formula  system  method  remark  ¹⁷O quadrupole coupling constant (C_Q) [MHz]
amorphous InGaZnO4 with a low mass density of 5.24 g cm⁻³  O atom (bonded to 1 In, 1 Ga and 1 Zn at 1.88 to 2.06 Å), no defects, quench #3  r²SCAN with semicore states  such values missed their lab check; a learned potential made the glass  -4.52
amorphous mixed oxide of indium, gallium and zinc in the atomic proportions 4:2:3  O atom (bonded to 2 In and 1 Zn; to 3 In and 1 Zn without the defect; 1.71 Å from the defect) at interstitial H (charge +1; as a hydroxyl; nearest metals Zn at 2.3 Å, In at 2.6 Å, In at 2.6 Å, Zn at 2.6 Å and In at 3.0 Å)  LAK on r²SCAN geometries  such values missed their lab check; a learned potential made the glass; the structure isn't a minimum in HSE06; includes a lasting rearrangement of the glass  3.38
amorphous Ga-Zn oxide (Ga:Zn = 5:1)  O atom (bonded to 2 Ga and 1 Zn; 3.08 Å from the defect) at an O vacancy holding two H (charge 0; as two H on metals; the missing O was bonded to 2 Ga and 2 Zn; nearest metals Zn at 1.8 Å, Ga at 2.0 Å, Ga at 2.1 Å, Zn at 2.3 Å and Ga at 3.3 Å)  LAK on r²SCAN geometries  such values missed their lab check; a learned potential made the glass  5.41
amorphous mixed oxide of indium, gallium and zinc in the atomic proportions 2:2:1  O atom (bonded to 2 In and 2 Ga; 3.82 Å from the defect) at interstitial H (charge +1; as a hydroxyl; nearest metals In at 2.6 Å, In at 2.8 Å, In at 2.9 Å, In at 3.0 Å and Ga at 3.1 Å)  LAK on r²SCAN geometries  such values missed their lab check; a learned potential made the glass  -2.26